First-principles data

formula; system; method; remark; mean length of the bonds involved in the stretch [Å]; longitudinal interatomic force constant (Cartesian IFC) of the bond [eV/Å²]; contribution of the assigned motion to the band [%]
amorphous SiO2 with 4.1 OH per nm²; "band of the antisymmetric N-C stretch of CH3 bonded to N (mixed with the rock of CH3 bonded to N; one mode per cell) at the reacting site after the step O-H* + O-Hf(C5H5)(NMe2)2* → (O)2Hf(C5H5)(NMe2)* + HNMe2 (earlier: HfCp(NMe2)3 binds at O-H and loses NMe2 as HNMe2), 1.5 nm² cell"; r²SCAN+rVV10; "one small patch, and a learned potential made the glass; the product may have lower forms"; 1.465; 18.6; 41